DFT results

Within HSE, GaAlS2Se (Cm) is found to have a formation energy per atom of -0.94 eV per atom.
Within optB86b-vdW, Hf₃O₂S₂Sc (P3m1, trigonal) is found to have an electronic density of states near the Fermi level (within about 0.2 eV) of 0.586 states/eV per atom.
Within HSE, In2Ga3P3Se3 (Pmm2) (remark: doubtful: it includes the strain energy of another functional's geometry) is found to have a formation energy per atom of -0.55 eV per atom.
Within GGA-PBEsol, Al₂InNi₃ (P4/mmm, tetragonal) is found to have a room-temperature resistivity of 6.6 micro-ohm cm.
Within vdW-DF, InSbSe₃ (R3c, rhombohedral) is found to have an electron band mass of 0.76 m₀.
HfN₂V (P6̄, hexagonal) was studied in PBEsol+DMFT, where its calculated E_gap equals 0.00 eV.
Within HISS, LiSmS2 (R-3m) is found to have a calculated E_gap of 0.00 eV.
Within TM, AuIr₂Y₃ (P4/mmm, tetragonal) is found to have an atomic volume of 20.6 Å³ per atom.
InSiTi₂ (P4/mmm, tetragonal) was studied in r²SCAN, where its ρλ figure of merit for c-axis transport equals 28.41 10⁻¹⁶ Ω m².
CuHg2AlSeS3 (Cm) was studied in r²SCAN (remark: doubtful), where its reciprocal of the direction-averaged inverse hole effective mass equals 0.327 m₀.
Within HSE, NiTa₇ (P4/mmm, tetragonal) (constrained to the TiTa₇ lattice) is found to have an electronic density of states near the Fermi level (within about 0.2 eV) of 0.657 states/eV per atom.
AlCu₃Ni₂ (P6/mmm, hexagonal) was studied in PET-OMat-S (machine-learned potential), where its lowest zone-centre optic mode frequency (negative when imaginary) equals -98.93 cm-1.